Calculated properties

C54 titanium digermanide(100) surface (Fddd, #70), 3.8 Å film; PET-OMat-S (machine-learned potential); E_surf 1.34 J/m2
AlB2-type ZrB2 (P6/mmm), (11-20) surface, 6.3 Å film; RPBE (remark: doubtful: it includes the strain energy of another functional's geometry); E_surf 3.32 J/m2